{"formula": "Ru(0001) surface with a monolayer of hydrogen adsorbed at fcc hollow sites", "case": "surface Ru atom (bonded to 2 H and 9 Ru, and to Al of the adsorbate; level with the adsorbate-free surface's top heavy atom; one of 2 alike) beside reacted AlMe2(OiPr) (split into C4H10AlO (on Ru) and CH4 (with H from the slab, with no bond to the surface)), surface coverage 0.99 nm⁻²", "xc": "PBEsol ΔSCF on r2SCAN+rVV10 geometries", "remark": "its lab check passed, but had no case like this; other products may be lower", "binding energy of the Ru 3d5/2 photoemission line (zero at the Fermi level, calibrated using one measured line) [eV]": 279.65, "binding energy offset of the ruthenium 3d5/2 photoemission peak from the substrate's own peak [eV]": -0.34}
{"formula": "RuAl(110) (clean surface)", "case": "surface Ru atom (bonded to H, 6 Al and 4 Ru, and to C of the adsorbate; level with the adsorbate-free surface's top heavy atom) beside reacted SiMe3(NHSiMe3) (split into C5H16NSi2 (on Ru) and CH3 (on Ru)), surface coverage 1.00 nm⁻²", "xc": "RPBE ΔSCF on r2SCAN+rVV10 geometries", "remark": "its lab check passed, but had no case like this; its calibration, in a metal, may not carry over; other products may be lower", "binding energy of the Ru 3d5/2 photoemission line (zero at the Fermi level, calibrated using one measured line) [eV]": 278.84}